Crystal & Space group & System & Functional & Remark & Result \\
\hline
cubic calcium magnesium cobalt hydride CaMgCoH$_6$ & F$\bar{4}$3m & - & r2SCAN meta-GGA & - & energy of formation -0.4 eV/atom \\
triclinic OF$_8$S & P1 & - & HSE06+D3 & - & energy of formation -1.3 eV/atom \\
W3O5(PO4)2 & P-1 & - & r2SCAN+rVV10 & the magnetic order is undecided & net moment 0.1 μB/atom \\
hexagonal rubidium telluride Rb$_2$Te$_2$ & P6$_3$/mmc & - & r2SCAN+rVV10 & - & volume 45 Å³/atom \\
orthorhombic MgBaLiKP$_2$ & Pmma & - & r2SCAN meta-GGA & - & net moment 0.0 μB/atom \\
monoclinic lithium nickel hafnium oxide Li$_2$NiHfO$_4$ & P2/c & - & r2SCAN+U & - & density 6.77 g/cm³; energy above competing phases 22 meV/atom \\
orthorhombic titanium platinum silicide TiPtSi & Pnma & non-spin-polarized & HSE06 hybrid DFT & - & computed band gap 0.0 eV \\
Be2GeSiP4 & I-4 & - & r2SCAN meta-GGA & - & density 2.95 g/cm³; energy above competing phases 0 meV/atom; cohesive energy 4.11 eV/atom \\
rhombohedral Zr$_{12}$Mg$_4$C$_3$N$_{13}$ & R$\bar{3}$m & - & r2SCAN meta-GGA & - & shear modulus 178 GPa; Young's modulus 427 GPa \\
cubic cobalt aluminum silicide Co$_2$AlSi & Fm$\bar{3}$m & - & r2SCAN meta-GGA & - & bulk modulus 222 GPa \\
LuCuO3 & Pbcm & - & r2SCAN+U+rVV10 & - & density 8.32 g/cm³; energy above competing phases 57 meV/atom \\
cubic Cu$_8$Li$_4$GeSi$_3$ & Pm$\bar{3}$m & - & r2SCAN meta-GGA & - & contrast of the reflectance between polarisations at 633 nm 0 points; redness a* less yellowness b* 62 \\
Ir3Ge2Te & P21/m & (100) surface & r2SCAN+rVV10 & - & surface energy 0.2 J/m2 \\
La2Zr2O7 & Fd-3m & - & a learned potential, harmonic, on a structure that the potential relaxed and DFT didn't & - & lowest optical phonon at Γ (negative if imaginary) by a learned potential 62 cm⁻¹; highest phonon at Γ without the LO shift by a learned potential 752 cm⁻¹; lowest phonon among the waves that double the cell (negative if imaginary) by a learned potential 64 cm⁻¹; most imaginary phonon (negative, or 0 if there is none) by a learned potential 0 cm⁻¹; top of the phonon spectrum by a learned potential 763 cm⁻¹; mean phonon frequency by a learned potential 323 cm⁻¹ \\
tetragonal zirconium niobium nitride Zr$_4$NbN$_5$ & I4/m & - & isotropic Eliashberg theory in r2SCAN & - & superconducting temperature by isotropic Eliashberg theory 13.8 K \\
OF2 & Imm2 & - & r2SCAN+rVV10 & - & volume 14 Å³/atom \\